Simulation summary

| Crystal | System | Functional | Remark | Result |
|---|---|---|---|---|
| H_i defect in amorphous In-Ge oxide, cation ratio In:Ge = 5:1 | N = 155 atoms, sample 5 | HSE06 (relaxed in HSE06) + transition-state theory with r²SCAN prefactors | a learned potential made the glass; the activation energy is too high, to judge by measurements on In-Ga-Zn oxides | Arrhenius activation energy of the defect diffusivity (q = +1, 100–400 °C) 1.15 eV; log10 of the diffusion pre-exponential factor D_0 in cm²/s, charge state +1, 100 to 400 °C -2.2 |
| H_i in a-SnO₂ | N = 156 atoms, sample 5 | HSE06 + transition-state theory with r²SCAN prefactors | a learned potential made the glass; the activation energy is too high, to judge by measurements on In-Ga-Zn oxides | Arrhenius activation energy of the defect diffusivity (q = +1, 100–400 °C) 1.08 eV; log10 of the diffusion pre-exponential factor D_0 in cm²/s, charge state +1, 100 to 400 °C -1.4 |
| H_i defect in amorphous In-Sn oxide, cation ratio In:Sn = 5:1 | N = 155 atoms, sample 4 | HSE06 + transition-state theory with r²SCAN prefactors | a learned potential made the glass; the activation energy is too high, to judge by measurements on In-Ga-Zn oxides | Arrhenius activation energy of the defect diffusivity (q = +1, 100–400 °C) 1.45 eV; log10 of the diffusion pre-exponential factor D_0 in cm²/s, charge state +1, 100 to 400 °C -1.4 |
| interstitial H in amorphous In-Ti oxide (In:Ti = 5:1) | 155-atom sample no. 6 | HISS + transition-state theory with r²SCAN prefactors | a learned potential made the glass; the activation energy is too high, to judge by measurements on In-Ga-Zn oxides | Arrhenius activation energy of the defect diffusivity (q = +1, 100–400 °C) 1.41 eV; log10 of the diffusion pre-exponential factor D_0 in cm²/s, charge state +1, 100 to 400 °C -0.4 |
| interstitial hydrogen in amorphous indium gallium zinc oxide (In:Ga:Zn = 3:1:2) | N = 168 atoms, sample 3 | HSE06 + transition-state theory with r²SCAN prefactors | a learned potential made the glass; the activation energy is too high, to judge by measurements; corrected for the glass's own relaxation | Arrhenius activation energy of the defect diffusivity (q = +1, 100–400 °C) 1.27 eV; log10 of the diffusion pre-exponential factor D_0 in cm²/s, charge state +1, 100 to 400 °C -1.1 |
| interstitial H in amorphous In-Sn-Zn oxide (In:Sn:Zn = 1:1:1) | 150-atom sample no. 1 | DD-PBE0 + transition-state theory with r²SCAN prefactors | a learned potential made the glass; the activation energy is too high, to judge by measurements on In-Ga-Zn oxides | Arrhenius activation energy of the defect diffusivity (q = +1, 100–400 °C) 1.49 eV; log10 of the diffusion pre-exponential factor D_0 in cm²/s, charge state +1, 100 to 400 °C -1.6 |
| H_i defect in amorphous Sn-Zn oxide, cation ratio Sn:Zn = 1:2 | N = 154 atoms, sample 6 | HISS + transition-state theory with r²SCAN prefactors | a learned potential made the glass; the activation energy is too high, to judge by measurements on In-Ga-Zn oxides | Arrhenius activation energy of the defect diffusivity (q = +1, 100–400 °C) 1.26 eV; log10 of the diffusion pre-exponential factor D_0 in cm²/s, charge state +1, 100 to 400 °C -0.9 |
| interstitial hydrogen in amorphous indium–gallium–tin–zinc oxide, In:Ga:Sn:Zn = 2:1:1:2 | N = 145 atoms, sample 2 | DD-PBE0 + transition-state theory with r²SCAN prefactors | a learned potential made the glass; the activation energy is too high, to judge by measurements on In-Ga-Zn oxides | Arrhenius activation energy of the defect diffusivity (q = +1, 100–400 °C) 1.29 eV; log10 of the diffusion pre-exponential factor D_0 in cm²/s, charge state +1, 100 to 400 °C -1.2 |
| H_i defect in amorphous In-W oxide, cation ratio In:W = 5:1 | mean over samples | HSE06 + transition-state theory with r²SCAN prefactors | a learned potential made the glass; the activation energy is too high, to judge by measurements on In-Ga-Zn oxides | Arrhenius activation energy of the defect diffusivity (q = +1, 100–400 °C) 1.31 eV |